First-principles data

Formula & Symmetry & System & Method & Remark & Result \\
\hline
Nb2TiMoC4 & I-4m2 & (100) surface, 11.0 Å film & SOGGA & doubtful: it includes the strain energy of another functional's geometry & surface energy 1.74 J/m2 \\
WNiP & P31m & C substitutional on P (3-fold site), 1 in 9 & GGA-PBEsol & - & density of states within about 0.4 eV of the Fermi level 0.555 states/eV per atom \\
AuAg$_{2}$ & I4/mmm & Pt substitutional on Ag, 1 in 18 & r²SCAN+SOC & doubtful & density of states within about 0.4 eV of the Fermi level 0.240 states/eV per atom \\
ScAg2In & Fm-3m & neutral In-on-Ag antisite, 64-atom cell, from the pure elements & GGA-PBEsol & doubtful & formation energy 0.21 eV \\
Mg2Cd3Se2Te3 & Imm2 & (010) surface, 8.9 Å film & mBEEF & doubtful: it includes the strain energy of another functional's geometry & surface energy 0.30 J/m2 \\
ScAu$_{2}$Zn & Fm$\bar{3}$m & Y substitutional on Sc, 1 in 8 & r²SCAN & - & substitution energy -0.02 eV \\
ScIr$_{2}$Ga$_{4}$ & R$\bar{3}$m & - & r²SCAN & - & formation energy -0.68 eV/atom \\
nickel aluminate & I4$_{1}$/amd & Ru substitutional on Al, 1 in 8 & HSE & - & density of states within about 0.4 eV of the Fermi level 0.000 states/eV per atom; net spin moment of the cell 9 μB; largest spin moment on one atom 1.721 μB \\
BaGa2Si2 & Cmcm & neutral Si vacancy, 30-atom cell, from the pure elements & r²SCAN & - & formation energy 1.46 eV \\
Y$_{2}$CN$_{2}$O$_{2}$ & P$\bar{3}$m1 & (11$\bar{2}$0) face, 3.7 Å film & HSE & - & surface energy 0.87 J/m2 \\
Pt2PdNi3 & P3m1 & (11-20) surface, 5.3 Å film & GGA-PBEsol & - & mean distance to the nearest neighbour 2.441 Å; distance between the film's outermost nuclei 4.027 Å; shortest distance between two atoms 2.334 Å \\
InGa$_{7}$P$_{2}$As$_{6}$ & Cmm2 & neutral Ga self-interstitial, 32-atom cell & HSE & - & calculated widest gap near the Fermi level 0.643 eV; calculated gap between filled and empty levels 0.000 eV \\
BaSrCu$_{2}$Si$_{2}$ & P$\bar{3}$m1 & - & HSE & - & density of states within about 0.2 eV of the Fermi level 0.515 states/eV per atom \\
SrIrZnO$_{5}$ & C2/c & neutral missing O atom (site 2 of 3), 32-atom cell & r²SCAN & doubtful: the cells may be in different spin or electronic states, so their differences needn't come from the stated change & density of states within about 0.4 eV of the Fermi level 0.235 states/eV per atom; spin polarisation near the Fermi level -65.08 %; net spin moment of the cell 6 μB; largest spin moment on one atom 1.169 μB \\
Zr$_{3}$Zn$_{3}$N & Fd$\bar{3}$m & As substitutional on Zn (6-fold site), 1 in 12 & r²SCAN & - & density of states within about 0.4 eV of the Fermi level 0.561 states/eV per atom \\
Ca$_{4}$ZnAl & P4/mmm & (110) face, 5.2 Å film & LDA & - & work function 3.00 eV \\
MoAl4 & P1 & Si substituting for Al (site 2 of 7), 1 in 24 & HSE & - & substitution energy -0.02 eV \\
Fe$_{3}$Co$_{3}$Pt$_{2}$ & Fmmm & - & HSE & doubtful: it relaxed to a cell whose proportions differ from the given one's by over 8% & calculated band gap 0.00 eV \\
RhPt8 & I4/mmm & - & GGA-PBEsol & - & volume 14.9 Å³/atom \\
Pt2CuIn & I4/mmm & - & GGA-PBEsol & - & density of states within about 0.4 eV of the Fermi level 0.298 states/eV per atom \\
TiMnGaC & P6$_{3}$mc & - & r²SCAN & doubtful & largest spin moment on one atom 2.357 μB \\
TlCdBr$_{3}$ & Pnma & (001) face, 15.2 Å film & HISS & - & calculated smallest direct gap 4.384 eV \\
wolframite-type ScNbO4 & P2/c & Ba substituting for Sc, 1 in 4 & GGA-PBEsol & - & net spin moment of the cell 0.999 μB; largest spin moment on one atom 0.155 μB \\
Mg$_{2}$TaN$_{3}$ & - & (100) surface slab, about 10 Å thick ({11-20} on the underlying hexagonal axes), with Ca for the outermost Mg & GGA-PBEsol & - & calculated smallest direct gap 1.999 eV \\